Q: What does DD-r2SCANH give for Ta at the Zr position in triclinic ZrBr2I2 (space group P-1) (1 out of 6) (remark: doubtful)?
A: The calculated widest gap near the Fermi level is 2.477 eV.

Q: What does HSE06 give for a neutral vacancy on the O sublattice (site 6 of 7) in monoclinic H2Ti6O13 (space group C2/m) (42 atoms per supercell, pure elements as reference)?
A: The formation energy is 5.4 eV.

Task: estimate the PBEsol result for a (100) surface slab of Ni2Pt4Co3 (thickness t ≈ 8 Å (ordered-cell indices), Cu substitution at the outermost Pt sites).
Answer: density of states within about 0.2 eV of the Fermi level 1.100 states/eV per atom, spin polarisation near the Fermi level -60.14 % and largest spin moment on one atom 2.025 μB

Task: estimate the HSE06 result for the (110) surface plane of monoclinic TiTl2Cl2Br4 (space group C2/m) (film 11.5 angstroms in thickness).
Answer: surface energy 0.0 J/m2